DFT results

hybrid DFT (HSE06) predicts that interstitial Mo in wurtzite GaN [P63mc] (charge +1, spin 1/2, about C3v symmetry, nucleus: Ga with 4 N at 1.93 to 1.95 Å, 3.78 Å from the atom with the most spin, mean of 3 alike) (remark: the isotropic part lacks core polarization) has an A_iso(⁶⁹Ga) of 26.4 MHz and an axial hyperfine coupling constant b of ⁶⁹Ga (with A∥ = a + 2b) of 1.78 MHz.

DD-PBE0 on HSE06 geometries predicts that S on O's site in β-Ga2O3 [C2/m] (charge +1, spin 1/2, on the O site with 3 Ga at a mean 1.91 Å, about C1 symmetry, nucleus: Ga with 3 O at 1.80 to 1.83 Å and 1 S at 2.22 Å, 2.22 Å from the atom with the most spin) (remark: this charge is never the stable one; the isotropic part lacks core polarization) has an A_iso(⁶⁹Ga) of -42.1 MHz and an axial hyperfine coupling constant b of ⁶⁹Ga (with A∥ = a + 2b) of -1.44 MHz.

DD-PBE0 on HSE06 geometries gives interstitial Co in zinc-blende GaAs [F-43m] (charge +1, spin 1, about Td symmetry, nucleus: Ga with 4 As at 2.41 to 2.49 Å and 1 Co at 2.57 Å, 2.57 Å from the atom with the most spin, mean of 4 alike) (remark: the isotropic part lacks core polarization) an A_iso(⁶⁹Ga) of -4.12 MHz and an axial hyperfine coupling constant b of ⁶⁹Ga (with A∥ = a + 2b) of -1.35 MHz.